| Crystal | Case | Theory | Remark | Mean ICOHP in the starting surface of the oxygen–hafnium back bonds that remain intact, surface O subsequently bonded to 1 added H [eV] | avg. ICOHP (O–Hf back bonds, intact), after modification, surface O bound to 1 added H [eV] |
|---|---|---|---|---|---|
| initially bare amorphous HfO2, after adsorbing 15.1 HCl per nm² | 1.20 nm² cell | r²SCAN+rVV10 | a rebuilt layer, which a real surface needn't reach; from a provisional projection; one patch of a glass that a learned potential made | -4.85 | -4.23 |